Simulation summary

At the HSE level, polar orthorhombic (Pca21) Hf₀.₂₅Zr₀.₇₅O₂ with Ba on 3.12% of the cation sites and compensating vacancies on 1.56% of the O sites (stress-free, Zr₂₄Hf₇BaO₆₃ SQS supercell, one configuration) (remark: not checked against measurements) shows a theoretical band-gap energy (counting any defect levels) of 5.34 eV.

According to r²SCAN with HSE06 band edges, substitutional Pt on the Be site (Pt_Be) in bromellite (BeO) (remark: spin-orbit coupling matters here, and is left out; less sure for a partly filled d or f shell; an unsure finite-size correction; the host's gap may be too narrow) has a (2+/+) defect level above the top of the valence band of 1.83 eV, a (2+/+) defect level below the bottom of the conduction band of 7.73 eV, a (2−/4−) defect level above the top of the valence band of 8.29 eV and a (2−/4−) defect level below the bottom of the conduction band of 1.27 eV.

At the r²SCAN-D4//ωB97X-D3(BJ) level, the gas-phase protolysis VOCl3 + HCOOH → VO(HCOO)Cl2 + HCl (remark: the same calculation in ωB97M-V missed its lab check on activation energies; the saddle lies below the separated products) shows a ΔH‡ (298 K, singlet path, vs. separated reactants) of 15.8 kJ/mol.

According to HSE, an O atom (bonded to 3 Si at 1.73 to 1.80 Å; 0.2 Å from the defect's centre; 2.0 Å into the amorphous Si4O5N2 from the interface) at an N vacancy (charge +1; 1.9 Å into the amorphous Si4O5N2 from the interface) in a stack of Si4O5N2 on Si(001) (remark: one small model of the interface; atoms move off their sites) has a ground-state O partial charge from intrinsic atomic orbitals of -0.82 e.

According to r²SCAN, wurtzite GaN alloyed with Mg and Ta at 4.17% and 2.08% of the cation sites, respectively (zero stress, one Ga₄₅Mg₂TaN₄₈ SQS supercell, best unconstrained minimum-energy path found for switching 48 f.u.) (remark: not checked against measurements) has a polarization switching barrier of 108.4 meV per formula unit.

At the r²SCAN+rVV10 on rev-vdW-DF2 geometries level, an ordered monolayer of the phosphonic acid C12H27O3P (R-PO(OH)2 → RPO3H* + H*, R = dodecyl, H* on a surface anion) on pristine MgO(100) (remark: not checked against measurements; a small difference, which magnifies errors) shows an energy change per molecule added on taking the packing density from 3.25 to 3.79 per nm² (negative if energy is released) of -4.1 eV.

According to r²SCAN+rVV10, non-polar orthorhombic (Pbcn) Hf0.5Zr0.5O2 with C on 3.12% of the anion sites and compensating vacancies on 3.12% of the O sites (stress-free, Hf₁₆Zr₁₆C₂O₆₀ SQS supercell, one configuration) has a unit-cell volume per cation site of 36.33 Å³.

At the LAK on r²SCAN geometries level, an O atom (of a hydroxyl; neighbours Ga at 1.83 Å (which has 4 O), Ga at 1.92 Å (5 O); H at 1.013 Å; 1.01 Å from the defect) at interstitial H (charge +1; as a hydroxyl; nearest metals Zn at 2.5 Å, Ga at 2.5 Å, Ga at 2.5 Å, Ga at 2.6 Å and Zn at 2.8 Å) in amorphous ternary oxide containing gallium and zinc in a mole ratio of 1 to 1 (remark: such values missed their lab check; a learned potential made the glass; includes a lasting rearrangement of the glass) shows a ¹⁷O quadrupolar coupling constant C_Q of 7.13 MHz and an electric-field-gradient (EFG) asymmetry η of 0.44.

At the PBEsol on HSE06 geometries level, a Si dangling bond (backed by three O) (charge 0; spin moment 1 μB; 6.1 Å into the amorphous SiO2 from the interface; nearest its centre are Si at 0.0 Å, O at 1.6 Å and O at 1.6 Å) in a stack of nitrided SiO₂ on Si₀.₇₅Ge₀.₂₅(110) pseudomorphically strained to Si (remark: atoms' shifts narrowly missed their lab check; one small model of the interface) shows a defect-induced initial-state Si 2p CLS of a single atom at 0.0 Å from the centre of the defect of 0.26 eV, a defect-induced initial-state O 1s binding-energy shift averaged over 3 atoms 1.6 Å from the defect center of 0.11 eV, a defect-induced initial-state Si 2p CLS of a single atom at 3.0 Å from the centre of the defect of 0.03 eV, a defect-induced initial-state Si 2p binding-energy shift averaged over 2 atoms 3.1 Å from the defect center of 0.02 eV, a defect-induced initial-state O 1s CLS of a single atom at 3.2 Å from the centre of the defect of 0.02 eV and a defect-induced initial-state O 1s binding-energy shift averaged over 2 atoms 3.5 Å from the defect center of 0.01 eV.

At the harmonic transition-state theory on rev-vdW-DF2 level, dissociation of adsorbed HCOOH into adsorbed HCO and OH on Ir(211) with 1.6 cyclopentadienyl (Cp) per nm² already adsorbed (A = 1.82 nm²) (remark: this method missed its lab check on clean surfaces' barriers) shows a log10 of the forward rate constant in s⁻¹ at 200 °C of 7.6, a log10 of the forward rate constant in s⁻¹ at 300 °C of 8.3, a log10 of the forward rate constant in s⁻¹ at 400 °C of 8.8 and a log10 of the site-normalized backward rate constant in s⁻¹ at unit coverages, 300 °C of 1.3.

At the GGA-PBEsol level, the band of the O-H stretch of OH bonded to Hf (the highest in wavenumber of 3 such; one mode per cell) at the reacting site before the step Hf-O-H* + SiMe3(NMe2) → Hf-O-SiMe3* + HNMe2 (earlier: HfCl4 binds at O-H and loses Cl as HCl, then H2O replaces the grafted group's Cl with OH, releasing HCl (three times)) on α-cristobalite SiO₂(101) surface with 4.9 single silanol groups per nm² (simulation cell of 1.6 nm²) (remark: not checked against measurements) shows an infrared band strength per cell for out-of-plane polarisation of 110 km/mol.

According to r²SCAN, V_O defect in the interface region of SiO₂ on Si(110) (depth 3.4 Å in a-SiO₂ from interface 2, site with 2 Si bonds, Fermi level at the Si valence-band maximum, referenced to O₂ molecules) (remark: one site in one model; its rebonding leaves an atom further out short of a bond; not checked against measurements) has a formation energy, charge state +2 of 6.17 eV.

According to LAK on r²SCAN geometries, an In atom (bonded to 6 O; 3.89 Å from the defect) at an O vacancy holding one H (charge +1; as H on metal; the missing O was bonded to 2 Ga and 1 Zn; nearest metals Ga at 1.7 Å, Zn at 2.2 Å, Ga at 2.2 Å, Zn at 2.8 Å and Ga at 3.2 Å) in amorphous 2:3:1 indium-gallium-zinc oxide (remark: such values missed their lab check, which had only other elements; a learned potential made the glass; includes a lasting rearrangement of the glass) has a ¹¹⁵In NMR quadrupolar coupling parameter C_Q of 124 MHz.

According to RPBE, a single Co atom adsorbed on the Ru(0001) surface at 1/4 ML O coverage (remark: not checked against measurements; functionals disagree on its spin; the added element's arrangement is assumed) has an adatom migration barrier for hopping in the most favourable direction of 0.294 eV.

According to transition-state theory with Eckart tunneling on PBE0-D3(BJ)//ωB97X-D3(BJ), the gas-phase ligand-exchange reaction Pt(CH₃)₂F₄ + Al(CH₃)₃ → Pt(CH₃)₃F₃ + Al(CH₃)₂F (remark: not checked against measurements; the pair may be trapped as a complex) has a log10 of the bimolecular rate constant in cm³/(molecule·s) at 100 °C (high-pressure limit) of -21.6, a log10 of the bimolecular rate constant in cm³/(molecule·s) at 200 °C (high-pressure limit) of -20.4, a log10 of the bimolecular rate constant in cm³/(molecule·s) at 300 °C (high-pressure limit) of -19.6 and a log10 of the bimolecular rate constant in cm³/(molecule·s) at 400 °C (high-pressure limit) of -19.0.

According to r²SCAN, the H-Hf pair (Hᵢ–Hf_Al) in corundum (Al₂O₃) (ground-state structure at each charge state q) (remark: not checked against measurements) has a lowest eigenvalue of the elastic dipole tensor in charge state 0 (positive for lattice expansion) of 12.3 eV, a P2 (q = 0), elastic dipole tensor eigenvalue with P1 ≤ P2 ≤ P3 (positive for expansion) of 24.5 eV and a largest eigenvalue of the defect force-dipole tensor at charge 0 (positive when the defect expands the lattice) of 24.5 eV.